Compound & Case & Method & Remark & Result \\
\hline
a-Ga2O3 & O atom (bonded to 3 Ga at 1.86 to 1.98 Å), pristine structure from quench run 4 & r2SCAN & such values missed their lab check; a learned potential made the glass & C_Q(¹⁷O) 3.94 MHz; asymmetry parameter of the nuclear quadrupole interaction 0.80 \\
a-InGaZnO4 (low density, 4.75 g/cc) & O atom (bonded to 3 In and 1 Zn at 1.94 to 2.28 Å), pristine structure from quench run 1 & HSE06 on r²SCAN geometries & such values missed their lab check; a learned potential made the glass & C_Q(¹⁷O) 3.38 MHz \\
indium zinc oxide (amorphous, 1 In per 1 Zn) & O atom (bonded to 1 In and 3 Zn; 3.48 Å from the defect) at interstitial H (charge -1; as a hydroxyl; nearest metals Zn at 2.5 Å, Zn at 2.6 Å, Zn at 2.7 Å, In at 2.8 Å and Zn at 3.0 Å) & HSE06 on r²SCAN geometries & such values missed their lab check; a learned potential made the glass; it may ionize in a larger cell; metals trap two of the electrons, and in HSE06 such forms are almost never as stable as charge +1; includes a lasting rearrangement of the glass & C_Q(¹⁷O) -2.20 MHz \\
In-Ga-Zn oxide (amorphous, 1:3:2 metal atomic ratio) & O atom (bonded to 2 Ga and 1 Zn at 1.83 to 2.06 Å), pristine structure from quench run 4 & r²SCAN with semicore states & such values missed their lab check; a learned potential made the glass & C_Q(¹⁷O) 5.37 MHz \\
indium zinc oxide (amorphous, 1 In per 3 Zn) & O atom (of a hydroxyl; neighbours Zn at 2.05 Å (which has 4 O), Zn at 2.06 Å (4 O), Zn at 2.08 Å (5 O); H at 0.985 Å; 0.98 Å from the defect) at interstitial H (charge +1; as a hydroxyl; nearest metals Zn at 2.5 Å, Zn at 2.5 Å, Zn at 2.6 Å, Zn at 2.6 Å and Zn at 2.6 Å) & r2SCAN & such values missed their lab check; a learned potential made the glass; includes a lasting rearrangement of the glass & C_Q(¹⁷O) -4.62 MHz; asymmetry parameter of the nuclear quadrupole interaction 0.87 \\
In-Ga-Zn oxide (amorphous, 5:1:3 metal atomic ratio) & O atom (bonded to 3 In and 1 Zn; 2.80 Å from the defect) at an O vacancy holding one H (charge +1; as H on metal; the missing O was bonded to 3 In and 1 Zn; nearest metals In at 2.0 Å, In at 2.2 Å, Zn at 2.2 Å, In at 2.7 Å and In at 3.5 Å) & HSE06 on r²SCAN geometries & such values missed their lab check; a learned potential made the glass; the sign means little, as η is near 1 & C_Q(¹⁷O) 1.45 MHz \\
In-Ga-Zn oxide (amorphous, 2:1:1 metal atomic ratio) & O atom (bonded to 3 In and 1 Ga at 2.00 to 2.26 Å), pristine structure from quench run 6 & HSE06 on r²SCAN geometries & such values missed their lab check; a learned potential made the glass & C_Q(¹⁷O) -1.57 MHz \\
amorphous In-Ga-Zn oxide (In:Ga:Zn = 4:2:3) & O atom (neighbours Ga at 1.93 Å (which has 5 O), Zn at 1.98 Å (4 O), In at 2.20 Å (6 O), In at 2.26 Å (5 O); 2.48 Å from the defect) at an O vacancy holding one H (charge +1; as H on metal; the missing O was bonded to 3 In and 1 Zn; nearest metals In at 2.1 Å, In at 2.3 Å, Zn at 2.3 Å, In at 2.4 Å and Zn at 3.2 Å) & r2SCAN & such values missed their lab check; a learned potential made the glass; the sign means little, as η is near 1 & C_Q(¹⁷O) -2.38 MHz; asymmetry parameter of the nuclear quadrupole interaction 0.93 \\
In-Ga-Zn oxide (amorphous, 1:1:2 metal atomic ratio) & O atom (bonded to 2 In and 1 Ga; 3.24 Å from the defect) at an O vacancy holding two H (charge 0; as two H on metals; the missing O was bonded to 1 In, 1 Ga and 2 Zn; nearest metals In at 1.9 Å, Zn at 2.4 Å, Zn at 2.4 Å, Ga at 2.7 Å and Zn at 3.4 Å) & HSE06 on r²SCAN geometries & such values missed their lab check; a learned potential made the glass; includes a lasting rearrangement of the glass & C_Q(¹⁷O) -3.97 MHz \\
In-Ga-Zn oxide (amorphous, 1:4:1 metal atomic ratio) & O atom (neighbours Ga at 1.82 Å (which has 5 O), Ga at 2.05 Å (4 O), In at 2.21 Å (4 O); 2.05 Å from the defect) at an O vacancy holding one H (charge -1; as H on metal; the missing O was bonded to 3 Ga; nearest metals Ga at 1.8 Å, Ga at 2.0 Å, Ga at 2.3 Å, In at 2.8 Å and Ga at 2.9 Å) & r2SCAN & such values missed their lab check; a learned potential made the glass; metals trap two of the electrons, and in HSE06 such forms are almost never as stable as charge +1; includes a lasting rearrangement of the glass; the sign means little, as η is near 1 & C_Q(¹⁷O) -2.75 MHz; asymmetry parameter of the nuclear quadrupole interaction 0.92 \\
In-Ga-Zn oxide (amorphous, 5:1:6 metal atomic ratio) & O atom (bonded to 4 In; 3.70 Å from the defect) at interstitial H (charge +1; as a hydroxyl; nearest metals Zn at 2.4 Å, Zn at 2.5 Å, In at 2.5 Å, Zn at 2.5 Å and Ga at 2.6 Å) & r2SCAN & such values missed their lab check; a learned potential made the glass & C_Q(¹⁷O) -2.73 MHz; asymmetry parameter of the nuclear quadrupole interaction 0.28 \\
In-Ga-Zn oxide (amorphous, 1:1:4 metal atomic ratio) & O atom (bonded to 2 In, 1 Ga and 1 Zn; 3.07 Å from the defect) at interstitial H (charge -1; as a hydroxyl; nearest metals Ga at 2.5 Å, Zn at 2.7 Å, In at 2.8 Å, Ga at 3.4 Å and Zn at 3.6 Å) & LAK on r²SCAN geometries & such values missed their lab check; a learned potential made the glass; metals trap two of the electrons, and in HSE06 such forms are almost never as stable as charge +1; includes a lasting rearrangement of the glass; the sign means little, as η is near 1 & C_Q(¹⁷O) 3.16 MHz \\
In-Ga-Zn oxide (amorphous, 3:1:1 metal atomic ratio) & O atom (bonded to 1 In and 2 Ga at 1.86 to 2.28 Å), pristine structure from quench run 1 & HSE06 on r²SCAN geometries & such values missed their lab check; a learned potential made the glass & C_Q(¹⁷O) 5.39 MHz \\
indium gallium oxide (amorphous, 1 In per 1 Ga) & O atom (bonded to 1 In and 2 Ga at 1.81 to 2.22 Å), pristine structure from quench run 4 & r²SCAN with semicore states & such values missed their lab check; a learned potential made the glass & C_Q(¹⁷O) 5.97 MHz \\
amorphous In-Ga-Zn oxide (In:Ga:Zn = 2:1:3) & O atom (bonded to 4 Zn; to 1 In and 3 Zn without the defect; 3.98 Å from the defect) at an O vacancy holding one H (charge +1; as H on metal; the missing O was bonded to 1 In and 2 Zn; nearest metals Zn at 2.0 Å, Zn at 2.2 Å, In at 2.5 Å, Zn at 3.0 Å and In at 3.1 Å) & r2SCAN & such values missed their lab check; a learned potential made the glass & C_Q(¹⁷O) 3.50 MHz; asymmetry parameter of the nuclear quadrupole interaction 0.61 \\
amorphous Ga-Zn oxide (Ga:Zn = 2:1) & O atom (bonded to 2 Ga and 2 Zn; 3.15 Å from the defect) at interstitial H (charge +1; as a hydroxyl; nearest metals Ga at 2.4 Å, Zn at 2.5 Å, Zn at 2.5 Å, Ga at 2.7 Å and Ga at 2.8 Å) & HSE06 on r²SCAN geometries & such values missed their lab check; a learned potential made the glass & C_Q(¹⁷O) 4.71 MHz \\
indium zinc oxide (amorphous, 1 In per 2 Zn) & O atom (bonded to 4 Zn at 1.89 to 2.03 Å), pristine structure from quench run 2 & HSE06 on r²SCAN geometries & such values missed their lab check; a learned potential made the glass & C_Q(¹⁷O) 1.09 MHz \\
indium zinc oxide (amorphous, 2 In per 1 Zn) & O atom (bonded to 2 In and 2 Zn at 2.03 to 2.10 Å), pristine structure from quench run 1 & r2SCAN & such values missed their lab check; a learned potential made the glass & C_Q(¹⁷O) 2.71 MHz; asymmetry parameter of the nuclear quadrupole interaction 0.45 \\
a-In2O3 & O atom (bonded to 3 In; to 4 In without the defect; 3.98 Å from the defect) at an O vacancy (charge +2; the missing O was bonded to 3 In; nearest metals In at 2.1 Å, In at 2.5 Å, In at 3.3 Å, In at 3.4 Å and In at 3.5 Å) & HSE06 on r²SCAN geometries & such values missed their lab check; a learned potential made the glass; includes a lasting rearrangement of the glass; the sign means little, as η is near 1 & C_Q(¹⁷O) 2.91 MHz \\
amorphous In-Ga oxide (In:Ga = 2:1) & O atom (bonded to 1 In and 2 Ga at 1.83 to 2.13 Å), defect-free, quenched sample 1 & r²SCAN with semicore states & such values missed their lab check; a learned potential made the glass & C_Q(¹⁷O) 5.82 MHz \\
indium zinc oxide (amorphous, 1 In per 5 Zn) & O atom (bonded to 4 Zn; 3.96 Å from the defect) at an O vacancy holding one H (charge -1; as H on metal; the missing O was bonded to 4 Zn; nearest metals Zn at 1.8 Å, Zn at 1.9 Å, Zn at 2.2 Å, Zn at 2.8 Å and Zn at 3.4 Å) & r2SCAN & such values missed their lab check; a learned potential made the glass; it may ionize in a larger cell; metals trap two of the electrons, and in HSE06 such forms are almost never as stable as charge +1 & C_Q(¹⁷O) -2.07 MHz; asymmetry parameter of the nuclear quadrupole interaction 0.51 \\
In-Ga-Zn oxide (amorphous, 4:1:1 metal atomic ratio) & O atom (bonded to 4 In; 3.40 Å from the defect) at interstitial H (charge +1; as a hydroxyl; nearest metals Ga at 2.5 Å, In at 2.5 Å, In at 2.5 Å, Zn at 2.7 Å and In at 3.3 Å) & LAK on r²SCAN geometries & such values missed their lab check; a learned potential made the glass; the sign means little, as η is near 1 & C_Q(¹⁷O) 2.14 MHz \\
amorphous In-Ga-Zn oxide (In:Ga:Zn = 3:1:2) & O atom (bonded to 1 In, 1 Ga and 2 Zn; 2.22 Å from the defect) at interstitial H (charge -1; as H on metal; nearest metals Zn at 1.8 Å, In at 1.8 Å, Ga at 2.3 Å, Zn at 2.6 Å and In at 3.5 Å) & r2SCAN & such values missed their lab check; a learned potential made the glass; usually not the lowest form at this charge & C_Q(¹⁷O) -2.86 MHz; asymmetry parameter of the nuclear quadrupole interaction 0.76 \\
In-Ga-Zn oxide (amorphous, 2:3:1 metal atomic ratio) & O atom (bonded to 1 In and 2 Ga at 1.88 to 2.13 Å), pristine structure from quench run 1 & r²SCAN with semicore states & such values missed their lab check; a learned potential made the glass & C_Q(¹⁷O) 5.72 MHz \\
gallium zinc oxide (amorphous, 1 Ga per 1 Zn) & O atom (bonded to 1 Ga and 2 Zn at 1.85 to 1.94 Å), pristine structure from quench run 2 & r2SCAN & such values missed their lab check; a learned potential made the glass & C_Q(¹⁷O) 5.15 MHz; asymmetry parameter of the nuclear quadrupole interaction 0.22 \\
gallium zinc oxide (amorphous, 5 Ga per 1 Zn) & O atom (bonded to 3 Ga; to 3 Ga and 1 Zn without the defect; 2.51 Å from the defect) at an O vacancy holding one H (charge -1; as H on metal; the missing O was bonded to 3 Ga; nearest metals Ga at 1.3 Å, Ga at 2.0 Å, Ga at 2.4 Å, Ga at 3.0 Å and Ga at 3.5 Å) & r2SCAN & such values missed their lab check; a learned potential made the glass; metals trap two of the electrons, and in HSE06 such forms are almost never as stable as charge +1 & C_Q(¹⁷O) 5.18 MHz; asymmetry parameter of the nuclear quadrupole interaction 0.35 \\
indium gallium oxide (amorphous, 1 In per 2 Ga) & O atom (bonded to 2 In and 1 Ga at 1.84 to 2.21 Å) (the lower in coupling of 2 such), pristine structure from quench run 2 & HSE06 on r²SCAN geometries & such values missed their lab check; a learned potential made the glass & C_Q(¹⁷O) 4.91 MHz \\
In-Ga-Zn oxide (amorphous, 2:1:2 metal atomic ratio) & O atom (bonded to 3 In and 1 Zn; 2.85 Å from the defect) at an O vacancy holding one H (charge +1; as H on metal; the missing O was bonded to 2 In, 1 Ga and 1 Zn; nearest metals Zn at 1.9 Å, In at 2.2 Å, Ga at 2.4 Å, In at 2.6 Å and Zn at 3.1 Å) & r2SCAN & such values missed their lab check; a learned potential made the glass & C_Q(¹⁷O) 3.04 MHz; asymmetry parameter of the nuclear quadrupole interaction 0.39 \\